- Ti3GeS4Se4, sheet: DFT (LDA) (remark: doubtful: it includes the strain energy of another functional's geometry) enthalpy of mixing from the two-dimensional end members TiSSe and GeSSe of the same structure type 26.91 meV/atom
- TiGe3S4Se4, nanosheet: DFT (LDA) (remark: doubtful: it includes the strain energy of another functional's geometry) enthalpy of mixing from the two-dimensional end members TiSSe and GeSSe of the same structure type 33.51 meV/atom